Computed values

We ran optB86b-vdW on Cr3Sn in P63/mmc and found that its V/N is 14.1 Å³/atom.